Relaxed structures from a DFT study of an N vacancy near the interface of SiO2 on the polar faces of GaN

They can include metastable forms and reference structures, such as a clean host or a free molecule. Learned potentials proposed many of the starting structures, and made any amorphous part.

A reaction's end (Ga79H8N74O73Si33, charge +1), relaxed in r2SCAN:
267
Lattice="11.4786 0 0 -0.4415 11.4701 0 0.483 -0.349 25.1699" pbc="T T T"
H 5.148 7.208 0.218
N 2.363 8.837 0.425
N 8.344 7.252 0.487
N 3.129 5.7 0.648
N 9.349 4.214 0.674
N 6.25 4.808 0.707
N 0.083 6.494 0.68
N 4.581 11.227 0.664
N 1.873 0.467 0.834
N 0.958 3.465 0.83
N 10.71 9.573 0.804
N 7.749 10.415 0.835
N 10.305 1.212 0.883
N 7.205 1.924 0.885
N 4.078 2.748 0.956
Ga 10.233 7.75 1.243
H 5.642 8.687 1.24
Ga 4.065 9.48 1.225
Ga 7.98 5.449 1.26
Ga 4.9 5.957 1.334
Ga 1.851 7.071 1.25
Ga 1.034 10.09 1.308
Ga 6.771 0.14 1.427
Ga 3.673 0.932 1.391
Ga 8.974 2.456 1.428
Ga 2.693 3.975 1.434
Ga 11.09 4.754 1.351
Ga 7.285 8.661 1.424
Ga 0.544 1.705 1.496
Ga 5.868 3.136 1.527
Ga 9.477 10.925 1.494
N 8.045 5.513 3.24
N 4.973 6.275 3.23
N 1.884 7.058 3.224
N 10.24 7.787 3.225
N 4.074 9.339 3.218
N 3.66 0.91 3.349
N 11.131 4.736 3.304
N 7.22 8.56 3.34
N 1.014 10.08 3.266
N 6.752 0.133 3.366
N 0.574 1.69 3.412
N 8.942 2.452 3.377
N 5.853 3.198 3.431
N 2.75 3.994 3.357
N 9.419 10.864 3.412
Ga 3.196 5.789 3.938
Ga 0.108 6.532 3.901
Ga 5.411 8.071 3.902
Ga 2.334 8.825 3.93
Ga 10.736 9.552 3.949
Ga 1.894 0.386 3.979
Ga 10.282 1.188 4.033
Ga 7.187 1.919 4.026
Ga 4.067 2.698 4.018
Ga 0.981 3.487 4
Ga 9.363 4.252 3.962
Ga 6.308 5.009 3.97
Ga 8.515 7.261 3.963
Ga 7.647 10.348 4.016
Ga 4.535 11.101 3.979
N 1.885 0.387 5.923
N 0.989 3.472 5.924
N 9.362 4.253 5.907
N 6.294 5.015 5.909
N 3.226 5.774 5.875
N 0.122 6.53 5.866
N 8.505 7.279 5.91
N 5.419 8.054 5.871
N 2.343 8.835 5.884
N 10.743 9.563 5.896
N 4.54 11.099 5.929
N 10.28 1.173 5.971
N 7.167 1.928 5.951
N 4.068 2.704 5.955
N 7.634 10.337 5.95
Ga 8.935 2.461 6.549
Ga 11.139 4.74 6.536
Ga 1.901 7.046 6.505
Ga 10.27 7.798 6.548
Ga 6.748 0.141 6.588
Ga 3.642 0.901 6.568
Ga 0.589 1.682 6.578
Ga 5.85 3.229 6.564
Ga 2.741 4.006 6.562
Ga 8.046 5.513 6.599
Ga 4.978 6.282 6.574
Ga 7.182 8.551 6.574
Ga 4.107 9.315 6.573
Ga 1.01 10.086 6.585
Ga 9.418 10.828 6.564
N 1.927 7.048 8.428
N 6.76 0.143 8.535
N 3.639 0.904 8.512
N 0.605 1.672 8.528
N 8.919 2.457 8.47
N 5.84 3.234 8.504
N 2.714 4.016 8.496
N 11.137 4.718 8.474
N 4.986 6.276 8.531
N 10.262 7.801 8.493
N 7.193 8.558 8.534
N 4.125 9.316 8.541
N 9.436 10.813 8.504
N 8.027 5.509 8.555
N 1.015 10.093 8.556
Ga 10.266 1.177 9.029
Ga 0.159 6.523 9.007
Ga 7.161 1.954 9.143
Ga 4.045 2.732 9.072
Ga 9.37 4.223 9.14
Ga 4.541 11.132 9.137
Ga 1.905 0.399 9.242
Ga 0.973 3.463 9.197
Ga 6.26 4.988 9.249
Ga 3.212 5.776 9.184
Ga 8.51 7.285 9.203
Ga 5.457 8.03 9.214
Ga 2.335 8.796 9.15
Ga 10.747 9.544 9.222
Ga 7.673 10.342 9.174
N 10.231 1.187 10.902
N 0.226 6.524 10.869
N 3.985 2.762 10.953
N 7.124 1.96 11.088
N 9.356 4.209 11.074
N 3.227 5.768 11.104
N 2.374 8.8 11.097
N 7.741 10.368 11.117
N 4.534 11.152 11.117
N 0.9 3.432 11.216
N 8.51 7.269 11.175
N 5.484 8.053 11.231
N 1.928 0.408 11.292
N 6.215 4.958 11.255
N 10.79 9.488 11.256
Ga 4.128 9.343 11.499
Ga 11.106 4.846 11.612
Ga 6.801 0.162 11.705
Ga 0.431 1.573 11.723
Ga 8.921 2.42 11.678
Ga 5.717 3.122 11.736
Ga 10.349 7.594 11.681
Ga 9.537 10.91 11.688
Ga 3.748 1.051 11.752
Ga 2.717 4.003 11.803
Ga 8.016 5.451 11.777
Ga 1.894 7 11.794
Ga 7.274 8.618 11.888
Ga 1.095 10.035 11.929
Ga 4.914 6.268 11.966
O 10.629 6.051 13.056
O 10.976 0.342 13.189
O 4.881 2.045 13.211
H 2.735 3.943 13.327
H 1.681 6.926 13.302
O 6.662 -0.164 13.445
O 8.942 1.992 13.439
O 8.182 5.309 13.567
O 7.428 8.934 13.678
O 1.458 9.761 13.674
O 4.813 6.363 13.791
Si 9.607 5.581 14.247
Si 9.835 0.934 14.261
Si 7.096 10.353 14.399
O 8.521 11.115 14.744
Si 4.965 2.424 14.817
O 6.064 3.638 14.873
O 3.177 8.075 14.894
Si 2.397 9.49 14.941
O 3.561 10.638 14.929
O 10.148 4.248 14.956
Si 3.946 6.67 15.121
O 2.833 5.485 15.336
O 9.636 6.828 15.28
O 3.519 2.91 15.35
O 10.589 1.683 15.478
O 5.445 1.192 15.736
O 0.989 3.506 15.684
O 6.122 10.229 15.702
Si 10.901 3.211 15.937
Si 2.501 4.022 15.943
Si 4.755 11.069 15.948
O 7.379 5.847 16.038
Si 6.783 4.319 16.161
O 1.566 9.559 16.315
Si 8.53 6.95 16.44
O 4.8 6.796 16.536
O 7.911 3.301 16.702
O 8.2 8.529 16.655
O 10.524 9.865 16.853
O 5.628 4.448 17.3
O 10.358 3.365 17.474
O 2.617 4.108 17.533
Si 0.513 9.575 17.511
Si 9.04 9.655 17.48
O 4.246 10.772 17.455
O 8.131 10.982 17.67
Si 5.28 5.942 17.851
O 9.126 6.481 17.872
Si 8.827 3.212 18.045
O 0.534 8.146 18.303
O 0.929 10.765 18.55
O 6.608 6.437 18.694
O 8.578 1.828 18.823
Si 2.763 4.865 18.932
O 4.07 5.831 18.915
Si 4.884 -0.181 18.97
Si 8.018 0.324 18.974
O 9.393 9.206 19.008
O 6.424 0.274 19.124
O 8.363 4.369 19.094
Si 8.143 5.977 19.06
O 3.986 1.155 19.195
O 1.474 5.793 19.25
Si 1 7.297 19.606
O 2.955 3.656 19.976
O 4.034 10.062 19.981
Si 1.206 -0.138 20.065
Si 3.149 2.081 20.237
O 1.661 1.404 20.258
O 2.268 8.062 20.257
O 8.152 11.091 20.328
Si 9.439 10.12 20.352
O 8.604 6.628 20.463
O 10.708 11.109 20.497
O 11.24 7.148 20.671
Si 2.886 9.399 20.924
O 1.702 10.488 21.081
Si 9.77 7.385 21.291
O 9.471 8.968 21.476
O 4.021 2.094 21.602
O 5.297 -0.117 22.388
O 3.313 8.952 22.45
Si 4.83 1.373 22.77
O 9.642 6.809 22.841
O 6.936 6.583 23.449
O 6.07 2.121 23.514
O 10.992 4.613 23.485
O 2.224 4.861 23.535
O 4.124 6.74 23.497
O 1.206 7.598 23.483
O 9.75 2.223 23.615
O 4.895 4.35 23.568
O 8.313 4.394 23.596
O 1.108 1.152 23.696
Si 2.341 8.685 23.744
O 7.723 -0.283 23.779
O 8.181 8.676 23.785
O 9.881 10.655 23.795
O 3.679 1.036 23.927
Ga 6.601 3.857 23.933
Ga 0.732 5.871 23.887
Si 8.46 7.106 23.896
Si 5.565 7.303 23.908
O 1.664 10.167 23.878
Ga 5.551 10.675 23.89
Si 9.751 3.77 24.017
Si 3.674 5.236 24.017
Ga 10.844 0.894 24.078
O 5.491 8.85 24.106
Si 2.304 0.261 24.239
Si 8.421 10.187 24.23
H 7.652 1.519 25.031
H 1.465 3.071 24.975
H 11.138 9.351 24.958
H 4.612 2.394 25.109

A reaction's end (Ga79H8N74O73Si33, charge +1), relaxed in r2SCAN:
267
Lattice="11.4786 0 0 -0.4415 11.4701 0 0.483 -0.349 25.1699" pbc="T T T"
N 2.324 8.891 0.412
N 8.468 7.239 0.51
N 3.334 5.878 0.624
N 9.424 4.226 0.67
N 6.303 4.898 0.704
N 0.165 6.521 0.686
N 1.943 0.52 0.817
N 7.233 1.944 0.842
N 1.067 3.538 0.808
N 10.714 9.605 0.808
N 7.707 10.43 0.778
N 4.584 11.19 0.827
N 10.373 1.245 0.873
N 4.134 2.768 0.886
H 5.702 7.851 1.071
Ga 1.924 7.109 1.246
Ga 10.304 7.769 1.246
Ga 11.163 4.782 1.345
Ga 8.057 5.453 1.268
Ga 3.94 9.556 1.261
Ga 1.023 10.163 1.306
Ga 6.736 0.155 1.393
Ga 3.739 0.955 1.407
Ga 9.009 2.468 1.401
Ga 2.828 4.085 1.355
Ga 5.079 6.183 1.372
Ga 7.333 8.615 1.369
Ga 0.624 1.764 1.475
Ga 5.91 3.196 1.488
Ga 9.469 10.956 1.459
N 8.097 5.53 3.245
N 1.93 7.081 3.221
N 10.285 7.812 3.227
N 4.117 9.316 3.218
N 2.812 4.036 3.304
N 11.181 4.761 3.298
N 5.036 6.286 3.295
N 7.241 8.589 3.286
N 1.053 10.114 3.265
N 6.806 0.165 3.361
N 3.689 0.956 3.375
N 0.618 1.724 3.395
N 8.983 2.476 3.354
N 5.903 3.223 3.402
N 9.448 10.89 3.382
Ga 3.251 5.814 3.931
Ga 0.154 6.557 3.893
Ga 8.551 7.288 3.944
Ga 5.456 8.079 3.924
Ga 2.366 8.842 3.933
Ga 10.768 9.584 3.935
Ga 4.581 11.126 3.932
Ga 1.932 0.424 3.978
Ga 10.323 1.215 4.007
Ga 7.23 1.941 4.009
Ga 4.116 2.738 3.998
Ga 1.048 3.519 3.971
Ga 9.414 4.268 3.955
Ga 6.36 5.018 3.978
Ga 7.678 10.374 3.992
N 1.918 0.413 5.924
N 7.213 1.951 5.943
N 4.118 2.736 5.942
N 1.037 3.497 5.908
N 9.405 4.268 5.904
N 6.343 5.03 5.919
N 3.266 5.803 5.872
N 0.161 6.556 5.859
N 8.539 7.302 5.896
N 5.466 8.08 5.885
N 2.379 8.857 5.884
N 10.774 9.59 5.888
N 7.676 10.352 5.935
N 4.58 11.116 5.904
N 10.32 1.196 5.955
Ga 3.688 0.926 6.533
Ga 2.792 4.033 6.54
Ga 11.18 4.766 6.517
Ga 1.937 7.067 6.503
Ga 10.304 7.821 6.534
Ga 6.787 0.159 6.565
Ga 0.622 1.708 6.566
Ga 8.977 2.476 6.55
Ga 5.898 3.247 6.562
Ga 8.092 5.532 6.598
Ga 5.022 6.302 6.567
Ga 7.225 8.575 6.577
Ga 4.146 9.341 6.564
Ga 1.044 10.108 6.571
Ga 9.451 10.856 6.558
N 1.956 7.067 8.43
N 6.799 0.158 8.518
N 3.681 0.927 8.485
N 0.638 1.698 8.535
N 8.962 2.463 8.482
N 5.887 3.249 8.506
N 2.767 4.043 8.473
N 11.166 4.748 8.459
N 5.028 6.296 8.526
N 10.291 7.82 8.484
N 7.23 8.574 8.539
N 4.159 9.333 8.535
N 1.047 10.108 8.543
N 9.465 10.84 8.507
N 8.07 5.523 8.563
Ga 0.185 6.549 9.01
Ga 10.301 1.188 9.059
Ga 7.198 1.96 9.147
Ga 4.087 2.751 9.053
Ga 1.023 3.517 9.139
Ga 9.407 4.231 9.146
Ga 2.369 8.817 9.146
Ga 4.579 11.151 9.115
Ga 1.955 0.407 9.196
Ga 6.295 5.007 9.247
Ga 3.254 5.803 9.17
Ga 8.543 7.302 9.208
Ga 5.491 8.048 9.214
Ga 10.775 9.564 9.209
Ga 7.7 10.359 9.182
N 4.02 2.78 10.934
N 0.242 6.542 10.881
N 10.3 1.188 10.965
N 7.158 1.958 11.098
N 0.963 3.506 11.147
N 9.389 4.196 11.087
N 3.263 5.798 11.088
N 2.401 8.823 11.097
N 7.755 10.377 11.125
N 4.558 11.173 11.082
N 8.535 7.279 11.193
N 5.507 8.067 11.238
N 10.811 9.495 11.212
N 1.968 0.418 11.288
N 6.239 4.975 11.261
Ga 0.55 1.676 11.513
Ga 4.158 9.37 11.49
Ga 11.13 4.864 11.618
Ga 6.816 0.161 11.728
Ga 3.789 1.067 11.739
Ga 8.954 2.408 11.726
Ga 5.751 3.132 11.719
Ga 10.373 7.624 11.668
Ga 9.545 10.883 11.739
Ga 2.772 4.039 11.777
Ga 8.046 5.454 11.777
Ga 1.925 7.019 11.79
Ga 7.288 8.631 11.91
Ga 1.09 10.038 11.917
Ga 4.933 6.289 11.98
O 10.665 5.983 13.104
O 4.869 2.02 13.191
O 10.707 -0.016 13.348
H 2.752 3.956 13.3
H 1.727 6.894 13.295
O 6.077 11.18 13.429
O 8.854 1.875 13.455
O 8.19 5.269 13.563
O 7.4 8.914 13.715
O 1.358 9.633 13.655
O 4.736 6.372 13.808
Si 9.68 0.79 14.331
Si 9.609 5.517 14.267
Si 6.941 10.289 14.457
Si 4.908 2.373 14.802
O 6.022 3.568 14.896
Si 2.274 9.428 14.948
O 3.398 10.615 14.92
O 10.077 4.173 15.017
O 3.084 8.028 15.011
O 8.24 11.143 14.979
Si 3.872 6.62 15.156
O 3.453 2.854 15.314
O 9.598 6.759 15.313
O 2.767 5.419 15.355
O 10.521 1.586 15.474
O 5.363 1.126 15.714
O 0.923 3.423 15.728
O 5.907 10.111 15.717
Si 10.832 3.1 15.96
Si 2.439 3.949 15.953
Si 4.585 11.024 15.95
O 7.352 5.717 16.064
Si 6.734 4.205 16.207
O 1.414 9.553 16.303
Si 8.476 6.845 16.459
O 4.746 6.696 16.568
O 8.083 8.417 16.668
O 7.825 3.152 16.768
O 10.378 9.803 16.886
O 5.574 4.346 17.336
O 10.284 3.208 17.511
O 2.603 4.007 17.542
Si 0.391 9.583 17.517
Si 8.9 9.555 17.486
O 4.026 10.817 17.458
O 7.992 10.876 17.744
Si 5.219 5.84 17.884
O 9.073 6.398 17.899
Si 8.761 3.086 18.097
O 0.473 8.195 18.37
O 0.758 10.83 18.513
O 6.556 6.33 18.718
O 8.488 1.706 18.927
Si 2.676 4.797 18.932
Si 4.678 -0.159 18.978
Si 7.84 0.237 18.989
O 4.015 5.721 18.954
O 9.216 9.104 19.026
O 6.261 0.198 19.085
O 8.321 4.269 19.125
O 1.398 5.774 19.136
Si 8.092 5.881 19.086
O 3.856 1.199 19.278
Si 0.948 7.253 19.602
O 2.735 3.625 20.03
O 3.81 10.079 19.968
Si 1.01 -0.171 20.056
O 2.236 7.938 20.314
O 1.538 1.322 20.379
Si 3.002 2.074 20.361
Si 9.301 10.008 20.355
O 7.846 10.866 20.433
O 10.454 11.132 20.398
O 8.56 6.537 20.486
O 11.192 7.069 20.657
Si 2.714 9.354 20.925
O 1.398 10.3 21.022
Si 9.736 7.288 21.305
O 9.439 8.89 21.483
O 3.855 2.138 21.732
O 5.599 0.24 21.764
O 6.063 8.706 21.994
Ga 6.424 10.495 21.986
O 3.23 9.095 22.462
Si 4.933 1.375 22.684
O 9.656 6.731 22.843
Si 5.791 7.852 23.329
O 5.027 4.589 23.413
O 6.05 2.235 23.497
O 11.127 4.609 23.512
O 2.436 5.145 23.522
O 1.163 7.665 23.465
O 7.308 11.029 23.468
O 9.852 2.257 23.586
O 8.4 4.442 23.61
O 6.946 6.683 23.634
O 4.367 7.068 23.56
O 1.256 1.236 23.707
O 3.902 0.67 23.787
O 8.365 8.653 23.823
Si 2.282 8.754 23.765
O 9.918 10.731 23.814
Ga 6.64 3.987 23.907
Ga 0.831 5.915 23.895
Si 8.519 7.064 23.944
O 1.53 10.193 23.915
Si 9.842 3.801 24.016
Si 3.903 5.54 23.972
Ga 10.971 0.947 24.078
Si 2.41 0.254 24.218
Si 8.456 10.197 24.183
H 5.776 8.809 24.467
H 7.643 1.562 24.988
H 4.73 2.372 25.04
H 1.541 3.12 24.955
H 11.16 9.373 24.961

A reaction's end (Ga79H8N74O73Si33, charge +1), relaxed in HSE06:
267
Lattice="11.4786 0 0 -0.4415 11.4701 0 0.483 -0.349 25.1699" pbc="T T T"
H 5.152 7.216 0.231
N 2.366 8.841 0.438
N 8.349 7.259 0.492
N 9.355 4.22 0.685
N 6.254 4.81 0.716
N 3.135 5.704 0.659
N 0.09 6.498 0.693
N 4.585 11.232 0.677
N 1.879 0.469 0.846
N 0.963 3.47 0.841
N 10.714 9.578 0.814
N 10.308 1.217 0.893
N 7.209 1.927 0.898
N 7.752 10.418 0.85
N 4.083 2.752 0.965
Ga 10.24 7.755 1.25
Ga 4.065 9.487 1.233
Ga 7.984 5.455 1.262
Ga 4.904 5.953 1.343
Ga 1.857 7.075 1.259
H 5.644 8.674 1.252
Ga 1.037 10.094 1.314
Ga 6.774 0.143 1.438
Ga 3.678 0.937 1.402
Ga 8.977 2.462 1.435
Ga 2.697 3.978 1.441
Ga 11.095 4.759 1.36
Ga 7.293 8.663 1.431
Ga 0.547 1.709 1.501
Ga 5.872 3.139 1.534
Ga 9.481 10.93 1.5
N 8.048 5.518 3.243
N 4.977 6.278 3.234
N 1.888 7.063 3.231
N 10.244 7.791 3.23
N 4.079 9.343 3.223
N 11.135 4.741 3.311
N 7.224 8.564 3.345
N 1.018 10.084 3.271
N 6.755 0.137 3.374
N 3.664 0.914 3.357
N 0.578 1.694 3.416
N 8.946 2.457 3.383
N 5.856 3.203 3.437
N 2.754 3.998 3.362
N 9.422 10.868 3.417
Ga 3.2 5.793 3.942
Ga 0.112 6.537 3.904
Ga 5.415 8.075 3.903
Ga 2.338 8.83 3.934
Ga 1.897 0.39 3.981
Ga 10.285 1.193 4.035
Ga 7.191 1.924 4.029
Ga 4.07 2.703 4.022
Ga 0.985 3.491 4.003
Ga 9.366 4.258 3.965
Ga 6.312 5.014 3.972
Ga 8.519 7.266 3.966
Ga 10.74 9.556 3.951
Ga 7.651 10.351 4.019
Ga 4.538 11.105 3.983
N 1.888 0.391 5.923
N 0.991 3.476 5.925
N 9.365 4.258 5.907
N 6.296 5.019 5.909
N 3.228 5.778 5.877
N 0.124 6.534 5.867
N 8.508 7.283 5.911
N 5.421 8.058 5.871
N 2.346 8.839 5.886
N 10.745 9.566 5.896
N 4.542 11.103 5.931
N 10.283 1.177 5.971
N 7.17 1.933 5.952
N 4.071 2.709 5.957
N 7.637 10.341 5.951
Ga 8.937 2.466 6.546
Ga 11.141 4.745 6.534
Ga 1.902 7.05 6.505
Ga 10.272 7.802 6.547
Ga 6.751 0.146 6.584
Ga 3.644 0.905 6.566
Ga 0.591 1.686 6.576
Ga 5.852 3.234 6.562
Ga 2.743 4.01 6.56
Ga 8.047 5.517 6.598
Ga 4.98 6.286 6.572
Ga 7.184 8.555 6.571
Ga 4.11 9.318 6.572
Ga 1.012 10.09 6.583
Ga 9.42 10.832 6.561
N 1.927 7.051 8.426
N 6.762 0.147 8.529
N 3.64 0.908 8.508
N 0.606 1.676 8.524
N 8.92 2.461 8.466
N 5.842 3.239 8.5
N 2.715 4.019 8.493
N 11.138 4.722 8.47
N 4.987 6.279 8.527
N 10.263 7.805 8.491
N 7.194 8.561 8.529
N 4.126 9.32 8.54
N 9.438 10.817 8.499
N 8.028 5.513 8.552
N 1.015 10.097 8.55
Ga 10.268 1.181 9.02
Ga 0.158 6.526 9.003
Ga 7.162 1.958 9.135
Ga 4.047 2.736 9.064
Ga 9.37 4.228 9.133
Ga 2.333 8.801 9.143
Ga 4.543 11.138 9.128
Ga 1.905 0.402 9.235
Ga 0.973 3.467 9.191
Ga 6.261 4.992 9.245
Ga 3.213 5.78 9.178
Ga 8.51 7.288 9.198
Ga 5.459 8.032 9.207
Ga 10.749 9.548 9.216
Ga 7.674 10.347 9.165
N 10.232 1.191 10.89
N 3.986 2.766 10.944
N 0.222 6.527 10.865
N 7.123 1.965 11.077
N 9.355 4.213 11.065
N 3.227 5.772 11.097
N 2.374 8.807 11.088
N 7.742 10.374 11.106
N 4.533 11.156 11.105
N 0.895 3.435 11.207
N 8.509 7.274 11.169
N 5.483 8.057 11.22
N 10.79 9.491 11.248
N 1.929 0.411 11.283
N 6.215 4.962 11.251
Ga 4.128 9.347 11.473
Ga 11.102 4.85 11.604
Ga 6.8 0.166 11.691
Ga 3.747 1.055 11.735
Ga 0.432 1.577 11.706
Ga 8.921 2.423 11.661
Ga 5.716 3.126 11.724
Ga 10.347 7.599 11.67
Ga 9.539 10.915 11.673
Ga 2.714 4.005 11.787
Ga 8.018 5.456 11.771
Ga 1.893 7.005 11.78
Ga 7.272 8.626 11.875
Ga 1.095 10.039 11.924
Ga 4.912 6.273 11.96
O 10.622 6.053 13.05
O 10.973 0.35 13.17
O 4.872 2.06 13.203
H 2.727 3.938 13.317
H 1.673 6.934 13.292
O 6.658 -0.152 13.429
O 8.954 2.002 13.421
O 8.188 5.309 13.559
O 7.418 8.953 13.661
O 1.47 9.759 13.667
O 4.791 6.378 13.783
Si 9.837 0.941 14.241
Si 9.606 5.581 14.244
Si 7.091 10.369 14.381
O 8.517 11.127 14.719
Si 4.952 2.422 14.811
O 6.054 3.628 14.887
O 3.152 8.059 14.916
Si 2.386 9.479 14.946
O 3.558 10.613 14.946
O 10.151 4.254 14.959
Si 3.931 6.661 15.12
O 3.507 2.907 15.344
O 2.824 5.473 15.325
O 9.622 6.821 15.282
O 10.588 1.685 15.46
O 5.419 1.185 15.724
O 0.982 3.5 15.69
O 6.126 10.244 15.688
Si 10.895 3.207 15.934
Si 2.491 4.017 15.939
Si 4.752 11.063 15.948
O 7.371 5.831 16.042
Si 6.775 4.305 16.172
O 1.542 9.556 16.31
Si 8.52 6.932 16.445
O 4.79 6.771 16.534
O 7.903 3.291 16.712
O 8.191 8.508 16.673
O 10.51 9.841 16.859
O 5.626 4.435 17.311
O 10.349 3.347 17.47
O 2.61 4.115 17.527
Si 0.5 9.561 17.512
Si 9.031 9.635 17.491
O 4.265 10.768 17.461
O 8.126 10.962 17.681
Si 5.275 5.928 17.852
O 9.116 6.457 17.872
Si 8.823 3.198 18.048
O 0.541 8.136 18.308
O 0.91 10.757 18.544
O 6.603 6.419 18.696
O 8.573 1.814 18.822
Si 2.761 4.855 18.931
O 4.068 5.818 18.918
Si 4.893 -0.198 18.979
Si 8.019 0.311 18.982
O 9.392 9.198 19.016
O 6.43 0.254 19.145
O 8.363 4.352 19.1
Si 8.136 5.958 19.062
O 3.996 1.135 19.211
O 1.475 5.782 19.261
Si 0.997 7.285 19.61
O 2.956 3.636 19.961
O 4.035 10.042 19.983
Si 1.205 -0.151 20.058
Si 3.152 2.066 20.237
O 1.665 1.388 20.253
O 2.265 8.046 20.265
O 8.162 11.087 20.334
Si 9.442 10.112 20.355
O 8.601 6.615 20.459
O 10.712 11.095 20.503
O 11.233 7.14 20.669
Si 2.885 9.383 20.923
O 1.703 10.472 21.065
Si 9.762 7.376 21.287
O 9.467 8.958 21.474
O 4.012 2.09 21.607
O 5.3 -0.106 22.41
O 3.309 8.948 22.451
Si 4.825 1.381 22.778
O 9.627 6.812 22.838
O 6.055 2.141 23.52
O 10.992 4.632 23.503
O 6.934 6.6 23.461
O 4.118 6.76 23.519
O 1.214 7.602 23.507
O 9.767 2.239 23.625
O 4.913 4.391 23.571
O 8.318 4.4 23.614
O 2.236 4.868 23.55
O 1.112 1.147 23.718
O 7.724 -0.278 23.804
Si 2.351 8.685 23.757
O 8.182 8.685 23.799
O 9.878 10.663 23.818
O 3.68 1.044 23.939
Ga 6.606 3.867 23.939
Ga 0.747 5.874 23.902
Si 8.458 7.116 23.902
Si 5.564 7.312 23.923
O 1.686 10.171 23.89
Ga 5.554 10.68 23.904
Si 9.758 3.782 24.029
Si 3.683 5.25 24.03
Ga 10.847 0.9 24.088
O 5.487 8.856 24.131
Si 8.421 10.193 24.249
Si 2.312 0.263 24.254
H 7.655 1.518 25.045
H 1.47 3.075 24.989
H 11.141 9.357 24.971
H 4.618 2.39 25.119
